ωB97M-V/SMD//B3LYP-D4 gives H$_3$O⁺-promoted P–O hydrolysis of the PSG cluster model PO(OH)$_2$-OPO(OH)$_2$ in water (with 3 extra explicit water molecules and 1 M etchant, via an associative route) (remark: this method missed its lab check; probably too high, as the hydronium must stay beside the bond) an electronic energy of the reactant complex relative to the separated reactants of -76.9 kJ/mol, an electronic energy of the first transition state relative to the separated reactants (P-O forms and H transfer) of 8.9 kJ/mol, an electronic energy of the intermediate relative to the separated reactants (adduct) of -2.8 kJ/mol, an electronic energy of the second transition state relative to the separated reactants (P-O breaks and 3 H transfers) of 19.3 kJ/mol and an electronic energy of the product complex relative to the separated reactants of -93.8 kJ/mol. HSE06 on r2SCAN geometries gives a Ga atom (bonded to 5 O at 1.88 to 2.16 Å) in a-InGaZnO$_4$ cooled at a rate of 3 × 10¹² K/s (pristine, quenched model 4) (remark: such values missed their lab check; a learned potential made the glass) a quadrupole coupling C_Q of ⁷¹Ga of -11.7 MHz. DD-PBE0 on HSE06 geometries predicts that a vacancy of Si next to a vacancy of Si in diamond cubic Si in Fd-3m (charge +1, spin 1/2, about C2h symmetry, nucleus: Si with 3 Si at 2.33 to 2.34 Å, with the most spin, mean of 2 alike) (remark: the ground state is unsure; not the lowest state that a search found; the isotropic part lacks core polarization) has an isotropic ²⁹Si hyperfine coupling a of -164 MHz and an axial ²⁹Si hyperfine coupling b (A∥ = a + 2b) of -32.4 MHz. rev-vdW-DF2//r2SCAN+rVV10 gives bis(diethylamino)silane adsorbed on a full inhibitor layer of aniline (bound by aniline → C6H6N* + ½ H2; 2.6 per nm²), less one molecule per cell, on Mo (110), bare (A = 1.54 nm² per cell) (remark: not checked against measurements) a molecular adsorption energy (negative if bound) of -2.57 eV. r2SCAN+rVV10 gives a cluster of 5 Cu atoms on the clean β-Si$_3$N$_4$(0001) surface (lowest-energy isomer identified, without surface reaction) (remark: this method missed its lab check; the surface is metastable, as it has a lower form) a binding energy per atom against isolated adatoms (positive if bound) of 0.20 eV, an energy to detach one atom as an isolated adatom of 0.28 eV, an energy per atom relative to the bulk metal of 0.26 eV, a binding energy per atom against free atoms (positive if bound) of 3.87 eV and an energy to split into adsorbed clusters of 3 and 2 atoms of 0.64 eV. harmonic transition-state theory on RPBE//rev-vdW-DF2 gives the reaction CNH2* → NH2* + C* on Si-terminated tetragonal MoSi2(112) a log10 of the forward rate constant in s⁻¹ (200 °C) of 0.5, a log10 of the forward rate constant in s⁻¹ (300 °C) of 2.6 and a log10 of the forward rate constant in s⁻¹ (400 °C) of 4.0. RPBE gives Co_3 on Ru(0001)-(2×2)-O (0.25 ML, hcp sites) (lowest-energy isomer identified, without surface reaction) (remark: the same calculation in r2SCAN+rVV10 missed its lab check) a binding energy per atom against isolated adatoms (positive if bound) of 0.58 eV, an energy per atom relative to the bulk metal of 0.97 eV and a binding energy per atom against free atoms (positive if bound) of 3.38 eV. PBEsol gives the band of the antisymmetric C-H stretch of CH2 bonded to C and Si (mixed with the antisymmetric C-H stretch of CH2 bonded to two C; one mode per cell) at the reacting site after the step O-H* + Si(nPr)(OMe)3 → O-Si(nPr)(OMe)2* + MeOH on alpha-cristobalite SiO$_2$ (101) surface carrying 4.9 × 10¹⁴ single silanols/cm² (in-plane cell area of 1.6 nm²) (remark: the product may have lower forms) a mean length of the stretching bonds of 1.108 Å. RPBE//r2SCAN+rVV10 predicts that the reaction O(surface) + 2 HF(g) → 2 F(surface) + H2O(g) on rearranged form of fluorinated β-Ga2O3(010), with terminal F and bridging F, after replacing 2.9 O per nm² by 2 F each (surface area of 1.37 nm² per cell) (remark: not checked against measurements; a rebuilt layer, which a real surface needn't reach) has a mean reaction energy (from zero up to this coverage) of -0.70 eV and a mean reaction energy (from 2.2 per nm² up to this coverage) of -0.76 eV. ωB97M-V//ωB97X-D3(BJ) gives the gas-phase dissociative ionization e⁻ + GeH2Me2 → GeH2Me⁺ + CH3 + 2 e⁻ (remark: not checked against measurements) a thermochemical threshold energy at 0 K of 10.59 eV. r2SCAN predicts that TiSi2 in Fddd (C54 structure, axes b < a < c, in shear on (001) along [110], other stresses relaxed) has a lowest phonon frequency (over a small supercell's wavevectors without the translations, negative if imaginary, at 21% shear strain) of 4.41 THz. r2SCAN predicts that polar orthorhombic ZrO$_2$ (space group 29) with cation-site Ca at 3.12% and compensating O vacancies on 1.56% of the O sublattice ((001)-oriented film, ε = 0% (biaxial), one Zr$_{31}$CaO$_{63}$ special quasirandom structure, monodomain, x1 along the long cell axis, x3 along P referenced to fluorite) (remark: not checked against measurements) has an elastic constant C44 of 81 GPa, an elastic constant C55 of 75 GPa and an elastic constant C66 of 109 GPa.